pentatitanium trisilicide (space group P6$_3$/mcm), lanthanum diffusion via vacancies, on Ti's site, paired with a vacancy of Ti | optB86b-vdW on r2SCAN geometries (remark: the same calculation in r2SCAN missed its lab check; an upper bound) | diffusion activation energy at constant vacancy concentration: 2.39 eV
ditantalum nitride (space group P$\bar{3}$1m), indium diffusion via vacancies, on Ta's site, paired with a vacancy of Ta | PBEsol on r2SCAN geometries (remark: the same calculation in r2SCAN missed its lab check) | diffusion activation energy at constant vacancy concentration: 3.53 eV
Pd2Si (space group P-62m), Mn migration by the vacancy mechanism, on Pd's site, paired with a vacancy of Pd | PBEsol on r2SCAN geometries (remark: the same calculation in r2SCAN missed its lab check) | diffusion activation energy at constant vacancy concentration: 1.29 eV
Al$_3$Ru$_2$ (space group I4/mmm), manganese diffusion via vacancies, on Ru's site, paired with a vacancy of Ru | RPBE on r2SCAN geometries (remark: the same calculation in r2SCAN missed its lab check; an upper bound) | diffusion activation energy at constant vacancy concentration: 2.96 eV
TaTiN$_2$ (space group I4$_1$/amd), nitrogen-vacancy-assisted migration of nitrogen-site platinum, an ordered alloy | optB86b-vdW on r2SCAN geometries (remark: the same calculation in r2SCAN missed its lab check) | diffusion activation energy at constant vacancy concentration: 2.32 eV
titanium monosilicide (space group Pnma), rhenium diffusion via vacancies, on Ti's site, paired with a vacancy of Ti, axes b < c < a | optB86b-vdW on r2SCAN geometries (remark: the same calculation in r2SCAN missed its lab check) | diffusion activation energy at constant vacancy concentration: 2.98 eV
Mo2C (space group Pbcn), Cd migration by the vacancy mechanism, on Mo's site, paired with a vacancy of Mo, axes a < c < b | PBEsol on r2SCAN geometries (remark: the same calculation in r2SCAN missed its lab check) | diffusion activation energy at constant vacancy concentration: 2.58 eV
TaC (space group Fm-3m), Pd migration by the vacancy mechanism, on C's site, paired with a vacancy of C | optB86b-vdW on r2SCAN geometries (remark: the same calculation in r2SCAN missed its lab check) | diffusion activation energy at constant vacancy concentration: 3.15 eV
niobium nitride (space group P$\bar{6}$m2), yttrium diffusion via vacancies, on Nb's site, paired with a vacancy of Nb | r2SCAN meta-GGA (remark: this method missed its lab check) | diffusion activation energy at constant vacancy concentration: 2.28 eV
NbSi2 (space group P6222), Ta migration by the vacancy mechanism, on Nb's site, paired with a vacancy of Nb | PBEsol on r2SCAN geometries (remark: the same calculation in r2SCAN missed its lab check; an upper bound) | diffusion activation energy at constant vacancy concentration: 5.01 eV
rhodium aluminide (space group Pm$\bar{3}$m), zirconium diffusion via vacancies, on Rh's site, paired with a vacancy of Rh | r2SCAN meta-GGA (remark: this method missed its lab check; may not be converged with the cell's size; an upper bound) | diffusion activation energy at constant vacancy concentration: 3.52 eV
tungsten disilicide (space group I4/mmm), rhodium diffusion via vacancies, on W's site, paired with a vacancy of W | PBEsol on r2SCAN geometries (remark: the same calculation in r2SCAN missed its lab check; may not be converged with the cell's size; an upper bound) | diffusion activation energy at constant vacancy concentration: 6.45 eV
tungsten carbide (space group P$\bar{6}$m2), cadmium diffusion via vacancies, on C's site, paired with a vacancy of C | r2SCAN meta-GGA (remark: this method missed its lab check; an upper bound) | diffusion activation energy at constant vacancy concentration: 2.69 eV
RuAl (space group Pm-3m), W migration by the vacancy mechanism, starting from W on Ru's site and a vacancy of Ru, whose lowest pair has W moved to Al's site | RPBE on r2SCAN geometries (remark: the same calculation in r2SCAN missed its lab check; an upper bound) | diffusion activation energy at constant vacancy concentration: 1.77 eV
Ti$_2$CN (space group I4$_1$/amd), titanium-vacancy-assisted migration of titanium-site beryllium, an ordered alloy | RPBE on r2SCAN geometries (remark: the same calculation in r2SCAN missed its lab check) | diffusion activation energy at constant vacancy concentration: 3.15 eV
AlTa$_2$C (space group P6$_3$/mmc), titanium diffusion via vacancies, starting from Ti on Al's site and a vacancy of Al, whose lowest pair has Ti moved to Ta's site | RPBE on r2SCAN geometries (remark: the same calculation in r2SCAN missed its lab check) | diffusion activation energy at constant vacancy concentration: 1.15 eV
niobium trialuminide (space group I4/mmm), tungsten diffusion via vacancies, starting from W on Al's site and a vacancy of Al, whose lowest pair has W moved to Nb's site | PBEsol on r2SCAN geometries (remark: the same calculation in r2SCAN missed its lab check; an upper bound) | diffusion activation energy at constant vacancy concentration: 0.57 eV
RhSi (space group Pnma), Zn migration by the vacancy mechanism, on Si's site, paired with a vacancy of Si, axes b < a < c | PBEsol on r2SCAN geometries (remark: the same calculation in r2SCAN missed its lab check) | diffusion activation energy at constant vacancy concentration: 0.66 eV
hafnium diboride (space group P6/mmm), platinum diffusion via vacancies, on Hf's site, paired with a vacancy of Hf | r2SCAN meta-GGA (remark: this method missed its lab check; may not be converged with the cell's size; an upper bound) | diffusion activation energy at constant vacancy concentration: 4.38 eV
zirconium disilicide (space group Cmcm), osmium diffusion via vacancies, on Zr's site, paired with a vacancy of Zr, axes c < a < b | optB86b-vdW on r2SCAN geometries (remark: the same calculation in r2SCAN missed its lab check; an upper bound) | diffusion activation energy at constant vacancy concentration: 3.41 eV
titanium disilicide (space group Cmcm), nickel diffusion via vacancies, on Ti's site, paired with a vacancy of Ti, axes a < c < b | RPBE on r2SCAN geometries (remark: the same calculation in r2SCAN missed its lab check) | diffusion activation energy at constant vacancy concentration: 3.43 eV
Ni2Al3 (space group P-3m1), Fe migration by the vacancy mechanism, on Al's site, paired with a vacancy of Al | r2SCAN meta-GGA (remark: this method missed its lab check) | diffusion activation energy at constant vacancy concentration: 0.98 eV
iridium monosilicide (space group Pnma), indium diffusion via vacancies, on Si's site, paired with a vacancy of Si, axes b < a < c | RPBE on r2SCAN geometries (remark: the same calculation in r2SCAN missed its lab check; an upper bound) | diffusion activation energy at constant vacancy concentration: 0.96 eV
tantalum disilicide (space group P6$_2$22), niobium diffusion via vacancies, on Ta's site, paired with a vacancy of Ta | r2SCAN meta-GGA (remark: this method missed its lab check; an upper bound) | diffusion activation energy at constant vacancy concentration: 5.69 eV
IrAl (space group Pm-3m), Sn migration by the vacancy mechanism, on Al's site, paired with a vacancy of Al | RPBE on r2SCAN geometries (remark: the same calculation in r2SCAN missed its lab check; an upper bound) | diffusion activation energy at constant vacancy concentration: 1.55 eV
titanium carbide (space group Fm$\bar{3}$m), rhodium diffusion via vacancies, on Ti's site, paired with a vacancy of Ti | r2SCAN meta-GGA (remark: this method missed its lab check; an upper bound; a lower path may be missing) | diffusion activation energy at constant vacancy concentration: 4.45 eV
hafnium carbide (space group Fm$\bar{3}$m), ruthenium diffusion via vacancies, on C's site, paired with a vacancy of C | optB86b-vdW on r2SCAN geometries (remark: the same calculation in r2SCAN missed its lab check) | diffusion activation energy at constant vacancy concentration: 2.17 eV
TiRu (space group Pm$\bar{3}$m), sodium diffusion via vacancies, on Ti's site, paired with a vacancy of Ti | optB86b-vdW on r2SCAN geometries (remark: the same calculation in r2SCAN missed its lab check; may not be converged with the cell's size; an upper bound) | diffusion activation energy at constant vacancy concentration: 2.99 eV
AlOs (space group Pm$\bar{3}$m), iron diffusion via vacancies, on Os's site, paired with a vacancy of Os | optB86b-vdW on r2SCAN geometries (remark: the same calculation in r2SCAN missed its lab check; an upper bound) | diffusion activation energy at constant vacancy concentration: 2.59 eV
AuAl2 (space group Fm-3m), Bi migration by the vacancy mechanism, on Al's site, paired with a vacancy of Al | optB86b-vdW on r2SCAN geometries (remark: the same calculation in r2SCAN missed its lab check; an upper bound) | diffusion activation energy at constant vacancy concentration: 0.29 eV
dinickel silicide (space group Pnma), ruthenium diffusion via vacancies, on Ni's site, paired with a vacancy of Ni, axes b < a < c | PBEsol on r2SCAN geometries (remark: the same calculation in r2SCAN missed its lab check) | diffusion activation energy at constant vacancy concentration: 1.38 eV
iridium oxide (space group P4$_2$/mnm), bismuth diffusion via vacancies, on Ir's site, paired with a vacancy of Ir | optB86b-vdW on r2SCAN geometries (remark: the same calculation in r2SCAN missed its lab check) | diffusion activation energy at constant vacancy concentration: 4.08 eV